formula	symmetry	functional	site magnetic moment (max.) [μB]	volume magnetization μ0M [T]	energy by which FM order is favored over the best competing order [meV per magnetic atom]
Ca3IrO6	P21/c, #14	r²SCAN	1.17	0.00	-35